Calculated properties

wolframite-type MgWO4 (#13) by rev-vdW-DF2 => calculated density 6.80 g/cc, formation energy ΔE_cp relative to the most competing phases -100 meV per atom; vs experiment: density = 6.89 g/cm³
orthorhombic Sr4CuGaSi2 (#38) by r²SCAN+rVV10 => average volume per atom 28.7 Å^3/atom